First-principles data

ωB97X-D3(BJ) predicts that the gas-phase abstraction W((CH3)3CN)2(N(CH3)2)2 + OH → W(CH3C(CH2)(CH3)N)((CH3)3CN)(N(CH3)2)2 + H2O has a Hirshfeld charge q(W) in the first product of 0.65 e, an interatomic distance R(O-H) of the newly created bond in the second product of 0.96 Å, a Mayer bond order of the new O-H bond in the second product of 1.00 and a Hirshfeld charge of the oxygen atom in the second product of -0.33 e.